{"formula": "one F atom on free-standing monolayer h-BN with a 21.8° tilt boundary of pentagons and heptagons, with B-B bonds", "case": "the relaxed defect's two sides differ, and one is called the upper, where it lands from below", "xc": "HSE06-D3(BJ) on r2SCAN+rVV10 geometries", "total spin magnetic moment [Bohr magnetons]": 1}
{"formula": "arsenic vacancy near the HfO2/GaAs(110) interface", "case": "depth 0.9 Å into GaAs from interface 1 (top GaAs(110)/HfO2 interface), bonded to 3 Ga and 1 Hf", "xc": "DFT-HSE06", "remark": "one site in one model", "total spin moment in charge state +3 [Bohr magnetons]": 0.00, "shortest Ga-Hf internuclear distance across the vacancy with the defect in charge state +3 [Å]": 3.24}
{"formula": "N-on-O substitutional defect near the amorphous HfO2/amorphous InGaZn4O7 heterointerface", "case": "site in the amorphous HfO2 film, 2.8 Å off interface 2, bonds to 3 hafnium and 1 zinc", "xc": "DFT-HSE06", "remark": "one site in one model", "total spin moment in charge state -1 [Bohr magnetons]": 0.00, "distance from the N atom to its nearest bonded neighbor, Zn, in the -1 charge state [Å]": 1.927, "intrinsic atomic orbital (IAO) partial charge of N in charge state -1 [e]": -1.09}
{"formula": "single Sn atom inserted into the a-Si:H network at 10 at.% H", "case": "for q = 0, averaged over cells with only the lowest-energy site of each counted", "xc": "DFT-r2SCAN", "remark": "a learned potential made the glass", "total magnetic moment [Bohr magnetons]": 0.0}